Simulation summary

[DD-RSH-CAM] Si2CN4 (silicon carbodiimide nitride) (No. 41), Cr_Si: r_min(Cr–N), charge state q = +2 = 1.75 Å, off-center displacement of Cr (charge state +2) = 0.13 Å, r_min(Cr–N), charge state q = +1 = 1.77 Å, off-center displacement of Cr (charge state +1) = 0.11 Å, r_min(Cr–N), charge state q = 0 = 1.78 Å, off-center displacement of Cr (charge state 0) = 0.09 Å
[DFT-HSE06] rutile GeO2 (P42/mnm), Os on Ge's site, charge 0, spin 1, about D2h symmetry, nucleus: O with 3 Ge at 1.88 to 1.91 Å, 3.93 Å from the atom with the most spin, mean of 8 alike: ¹⁷O isotropic hyperfine coupling constant = -1.27 MHz, anisotropic ¹⁷O hyperfine coupling constant b (A∥ = a + 2b) = -0.37 MHz, ¹⁷O quadrupole coupling constant = 8.00 MHz, η = 0.09, Voronoi spin population of the atom = 0.003 electrons, integrated p spin density inside the atomic PAW sphere = 0.002 electrons